Computed values

According to PBEsol+DMFT, AlBMn [C2/m, monoclinic] (+1.2% (001) biaxial strain) has a maximum dynamically screened moment of a d shell in the paramagnetic state of 0.209 μ_B, a largest unscreened (instantaneous) d-shell local moment of 1.886 μ_B and a quasiparticle mass enhancement of 1.361.
At the DFT-LDA level, MgV2O2F8 [C2/m] (at 1 GPa) shows a calculated minimum direct band gap of 3.208 eV.
According to PET-OMat-S (machine-learned potential), AuSi [P6<sub>3</sub>/mmc, hexagonal] has a B<sub>0</sub> of 103 GPa.
According to MACE-MPA-0 (machine-learned potential), CaCu<sub>2</sub>GeS<sub>4</sub> [I-42m, tetragonal] has a mean atomic volume of 21 A^3/atom.
At the SevenNet-l3i5 (machine-learned potential) level, AlBaLaO<sub>4</sub> [I4mm, tetragonal] (remark: doubtful: it relaxed to a cell whose proportions differ from the given one's by over 8%) shows a mean atomic volume of 14 A^3/atom.
According to r²SCAN, PSc<sub>5</sub>Se<sub>4</sub> [I4/m, tetragonal] (+1.6% axial strain along [100] at fixed cross-section) has a mean distance to the closest neighbouring atom of 2.624 Å, a shortest Sc nearest-neighbour distance of 2.525 Å and a longest Sc–X distance (X = first-shell neighbor) of 2.972 Å.
At the PET-MAD-S 1.6 (machine-learned potential) level, Hf<sub>4</sub>N<sub>4</sub>Zr [I4/m, tetragonal] (-1.5% (001) biaxial strain) shows a mean atomic volume of 13 A^3/atom.
At the r²SCAN level, HfLa<sub>2</sub>Rh<sub>4</sub>Sn<sub>3</sub> [P-4m2, tetragonal] shows a heat of formation of -0.8 eV per atom.